{"formula": "BiRuO3", "sg": "No. 160", "xc": "MACE-MPA-0 (machine-learned potential)", "C44 [GPa]": 45.19, "Hill-averaged Poisson ratio": 0.338, "longitudinal wave velocity of the polycrystalline aggregate [km s⁻¹]": 4.444, "isotropic aggregate V_S [km s⁻¹]": 2.200, "Debye temperature Θ_D from the average sound velocity [K]": 308.9}
{"formula": "CaAl2HfO6", "sg": "R32", "xc": "GGA-PBEsol", "theoretical energy band gap [eV]": 3.73}
{"formula": "NaZnHBr2", "sg": "Pmmm", "case": "at 5 GPa", "xc": "GGA-PBE", "hole effective mass (harmonic mean over directions) [m_e]": 0.799}
{"formula": "Au2Ga2SSe3", "sg": "P3m1", "xc": "PBEsol+D3(BJ)", "density of states within about 0.2 eV of the Fermi energy [states/eV per atom]": 0.344}
{"formula": "ordered Cd0.5Mg0.5S0.5Se0.5", "sg": "No. 25", "xc": "r²SCAN+rVV10", "cell volume per atom [Å^3/atom]": 25.4}
{"formula": "ordered Al0.75Ga0.25P", "sg": "No. 215", "xc": "HSE06@PBE", "theoretical E_g^dir [eV]": 2.314}
{"formula": "ordered In0.5Al0.5P0.5As0.5", "sg": "No. 6", "case": "uniaxial strain ε = -1.5% along [010]", "xc": "r²SCAN", "cell volume per atom [Å^3/atom]": 24.0}
{"formula": "InScGaAlSe6", "sg": "No. 146", "xc": "SevenNet-0 (machine-learned potential)", "formation enthalpy [eV atom⁻¹]": -0.80}
{"formula": "ordered AsOBr0.5I0.5", "sg": "No. 99", "xc": "PBE+D3(BJ)", "remark": "doubtful", "average high-frequency dielectric constant": 10.11, "static refractive index n(0) averaged over directions": 3.179}
{"formula": "ordered In0.5Al0.5As0.5Sb0.5", "sg": "No. 25", "xc": "PET-OMat-S (machine-learned potential)", "B_0 [GPa]": 49}
{"formula": "LiSbSe2", "sg": "P3m1", "xc": "MACE-MPA-0 (machine-learned potential)", "C11 [GPa]": 34.42, "C12 [GPa]": 39.74, "C13 [GPa]": 14.57, "C33 [GPa]": 32.83, "C44 [GPa]": 6.81}
{"formula": "cesium cadmium bromide", "sg": "No. 221", "case": "keeping the CsPbBr3 lattice", "xc": "PBEsol+D3", "remark": "doubtful: the gap is so narrow that the bands may be inverted", "hole effective mass (harmonic mean over directions) [m_e]": 1.404}
{"formula": "Ti2YScO6", "sg": "No. 156", "case": "under an applied pressure of 6 GPa", "xc": "SevenNet-0 (machine-learned potential)", "cell volume per atom [Å^3/atom]": 11.0}
{"formula": "MoZn7", "sg": "No. 225", "xc": "GGA-PBEsol", "cell volume per atom [Å^3/atom]": 14.0}
{"formula": "cubic STO", "sg": "No. 221", "case": "uniaxial strain ε = -1.5% along [111]", "xc": "GGA-PBEsol", "effective mass of electrons [m_e]": 0.54, "lab value": "SrTiO3 (Pm-3m): electron mass = 1.3 m_e (density-of-states, degenerate n-type, Schottky barrier tunnelling)"}
{"formula": "V2OTeI2", "sg": "No. 99", "case": "under an applied pressure of 2 GPa", "xc": "rev-vdW-DF2", "theoretical energy band gap [eV]": 0.00}
{"formula": "Au2AgInSn4", "sg": "No. 31", "case": "under an applied pressure of 0.5 GPa", "xc": "GGA-PBE", "density of states within about 0.4 eV of the Fermi energy [states/eV per atom]": 0.436}
{"formula": "lithium gadolinium molybdate", "sg": "No. 13", "xc": "PBE+U", "cell volume per atom [Å^3/atom]": 12.8}
{"formula": "rhombohedral BTO", "case": "-2.4% (0001) biaxial strain", "xc": "rigid-ion Morse (force field)", "remark": "doubtful", "ΔE vs. the undeformed cell [meV per atom]": 18.67, "average in-plane normal stress (+ tensile, − compressive) [GPa]": -10.15}
{"formula": "NbAl5", "sg": "No. 182", "xc": "GGA-PBE", "remark": "without LO-TO splitting", "highest-frequency Γ mode without LO–TO splitting [cm⁻¹]": 359}
{"formula": "Cs2AgTiF6", "sg": "No. 225", "xc": "GGA-PBE", "net spin moment [μB/atom]": 0.10}
{"formula": "Ru3Ir2Co", "sg": "C2/m", "case": "-1% biaxial strain in the (100) plane", "xc": "GGA-PBEsol", "cell volume per atom [Å^3/atom]": 12.9}
{"formula": "ordered Ba0.5Ca0.5HfO3", "sg": "No. 123", "case": "under an applied pressure of 10 GPa", "xc": "GGA-PBEsol", "cell volume per atom [Å^3/atom]": 13.1}
{"formula": "ordered Sn0.5Ge0.5", "sg": "No. 44", "case": "+1% (001) biaxial strain", "xc": "GGA-PBE", "unit-cell edge length a [angstrom]": 4.431, "length of lattice vector b [angstrom]": 13.24, "unit-cell parameter c [angstrom]": 6.167, "theoretical density [g/cm³]": 5.268, "mean distance to the closest neighbouring atom [angstrom]": 2.607, "minimum first-shell distance around Sn [angstrom]": 2.697}
{"formula": "Sc2CuO4", "sg": "No. 160", "xc": "GGA-PBEsol", "spin polarization ratio near the Fermi energy [%]": -87.42}
{"formula": "anatase-type zirconium dioxide", "xc": "LDA", "effective mass of electrons [m_e]": 0.60}
{"formula": "Mo3Co3Ge2Si", "sg": "No. 174", "xc": "GGA-PBEsol", "cell volume per atom [Å^3/atom]": 12.9}
{"formula": "ordered ZnS0.5Se0.5", "sg": "No. 31", "xc": "GGA-PBEsol", "frequency of the lowest Γ-point optical mode (negative values denote imaginary frequencies) [cm⁻¹]": 54.81, "average high-frequency dielectric constant": 6.642, "static refractive index n(0) averaged over directions": 2.577}
{"formula": "Li6HgO4", "sg": "No. 137", "xc": "GGA-PBE", "remark": "doubtful: the cell is unstable against strain in DFT", "C11 [GPa]": 113.0, "C12 [GPa]": 72.70, "C13 [GPa]": 41.01, "C33 [GPa]": 144.6, "C44 [GPa]": -8.45}
{"formula": "AuAg2Cu2In7", "sg": "No. 3", "case": "-3% (001) biaxial strain", "xc": "MACE-MPA-0 (machine-learned potential)", "cell volume per atom [Å^3/atom]": 20.7}
{"formula": "Ti6SnSb", "sg": "No. 187", "case": "under an applied pressure of 7.5 GPa", "xc": "r²SCAN", "density of states within about 0.2 eV of the Fermi energy [states/eV per atom]": 1.087}
{"formula": "Ca2FeMoSb4", "sg": "No. 115", "case": "under an applied pressure of 6 GPa", "xc": "PET-OMat-S (machine-learned potential)", "cell volume per atom [Å^3/atom]": 22.4}